{"compound": "Sc3Cu2Ga2", "space_group": "Immm", "method": "r2SCAN meta-GGA", "interband ε2 (0.5 eV)": 43, "interband ε2 (0.75 eV)": 35, "interband ε2 (1 eV)": 34, "interband ε2 (1.25 eV)": 35, "interband ε2 (1.5 eV)": 23, "interband ε2 (2 eV)": 13}
{"compound": "Sc6As2P3Se", "space_group": "C2/m", "method": "r2SCAN meta-GGA", "interband ε2 (3 eV)": 11, "interband ε2 (5 eV)": 8.9}
{"compound": "YRhGa6", "space_group": "P4/mmm", "method": "r2SCAN meta-GGA", "interband ε2 (0.5 eV)": 64, "interband ε2 (0.75 eV)": 52, "interband ε2 (1 eV)": 37, "interband ε2 (1.25 eV)": 25, "interband ε2 (1.5 eV)": 24, "interband ε2 (2 eV)": 25}
{"compound": "Zr3GaP", "space_group": "Cmcm", "method": "r2SCAN meta-GGA", "interband ε2 (0.5 eV)": 64, "interband ε2 (0.75 eV)": 49, "interband ε2 (1 eV)": 32, "interband ε2 (1.25 eV)": 24, "interband ε2 (1.5 eV)": 20, "interband ε2 (2 eV)": 16}
{"compound": "Nb4ZnB", "space_group": "P4/mcc", "method": "r2SCAN meta-GGA", "interband ε2 (3 eV)": 16, "interband ε2 (5 eV)": 12}
{"compound": "HfCo2B2", "space_group": "I4/mmm", "method": "r2SCAN meta-GGA", "interband ε2 (3 eV)": 9.8, "interband ε2 (5 eV)": 9.6}
{"compound": "TaPd2Au6", "space_group": "C2/m", "method": "r2SCAN meta-GGA", "interband ε2 (3 eV)": 16, "interband ε2 (5 eV)": 6.7}
{"compound": "UCoGa", "space_group": "P-62m", "method": "r2SCAN meta-GGA", "interband ε2 (0.5 eV)": 52, "interband ε2 (0.75 eV)": 40, "interband ε2 (1 eV)": 36, "interband ε2 (1.25 eV)": 41, "interband ε2 (1.5 eV)": 37, "interband ε2 (2 eV)": 29}
{"compound": "CoNi", "space_group": "Pnma", "method": "r2SCAN meta-GGA", "interband ε2 (0.5 eV)": 28, "interband ε2 (0.75 eV)": 36, "interband ε2 (1 eV)": 35, "interband ε2 (1.25 eV)": 41, "interband ε2 (1.5 eV)": 43, "interband ε2 (2 eV)": 29}
{"compound": "Sc6MgNi2", "space_group": "Immm", "method": "r2SCAN meta-GGA", "interband ε2 (3 eV)": 10, "interband ε2 (5 eV)": 5.2}
{"compound": "CaAg6Sn6", "space_group": "Immm", "method": "r2SCAN meta-GGA", "interband ε2 (3 eV)": 12, "interband ε2 (5 eV)": 3.7}
{"compound": "Rh2SnP", "space_group": "P21/c", "method": "r2SCAN meta-GGA", "interband ε2 (0.5 eV)": 37, "interband ε2 (0.75 eV)": 24, "interband ε2 (1 eV)": 23, "interband ε2 (1.25 eV)": 24, "interband ε2 (1.5 eV)": 24, "interband ε2 (2 eV)": 22}